{"compound": "elpasolite Cs2NaYF6", "space_group": "Fm-3m", "system": "neutral Na interstitial, 30-atom cell, from the pure elements", "method": "PET-OMat-S+D3(BJ) (machine-learned potential)", "formation energy E_f [eV]": 1.1}
{"compound": "rhombohedral ScAlMgO4", "space_group": "R3m, No. 160", "method": "LAK", "remark": "doubtful", "CBM effective mass [m_e]": 2.45}
{"compound": "tetragonal CaMn2Pb2", "space_group": "I4/mmm, No. 139", "system": "(1 0 0) facet, 9.0 Å thick", "method": "PBE", "remark": "not the ground state", "density of electronic states g(E) within roughly 0.2 eV on either side of the Fermi level [states/eV per atom]": 0.878, "spin polarisation in the vicinity of the Fermi level [%]": -10.43, "maximum atom-resolved spin moment [Bohr magnetons]": 3.863}
{"compound": "Al2TeSe", "system": "isolated sheet", "method": "r²SCAN", "remark": "doubtful", "EA [eV]": 3.6}
{"compound": "MgZn2O3", "space_group": "P3m1", "system": "N substituting for O (site 3 of 6), 16.7% N", "method": "PW91", "total magnetic moment per cell [Bohr magnetons]": 0.968, "maximum atom-resolved spin moment [Bohr magnetons]": 0.862}
{"compound": "GeBi2Se2Te2", "space_group": "R3m", "method": "rev-vdW-DF2", "CBM effective mass [m_e]": 0.14}
{"compound": "white tin (Sn)", "method": "LDA", "density of electronic states g(E) within roughly 0.2 eV on either side of the Fermi level [states/eV per atom]": 0.446, "mean carrier speed at the Fermi energy [10⁵ m/s]": 13.28}
{"compound": "trigonal AlYO3", "space_group": "P3m1, No. 156", "system": "(11-20) facet, 9.9 Å thick", "method": "PBEsol", "calculated minimum direct band gap [eV]": 3.392}
{"compound": "orthorhombic ScAlN2", "space_group": "Pmn21, No. 31", "method": "PET-OMAD-S (machine-learned potential)", "mean atomic volume [Å³/atom]": 12}
{"compound": "In2Al5", "space_group": "C2/m", "system": "(100) surface, 13.4 Å film", "method": "LDA", "remark": "doubtful", "density of electronic states g(E) within roughly 0.2 eV on either side of the Fermi level [states/eV per atom]": 0.425}
{"compound": "SiSn", "space_group": "R-3m", "method": "PBEsol", "a-axis lattice constant [Å]": 4.240, "c lattice constant [Å]": 20.70}
{"compound": "rhombohedral GaInO3", "space_group": "R32, No. 155", "system": "neutral gallium-on-indium antisite (Ga_In), 40-atom host supercell", "method": "r²SCAN", "average outward displacement of the defect's nearest neighbors [Å]": -0.118, "maximum host-atom displacement Δr_max [Å]": 0.175}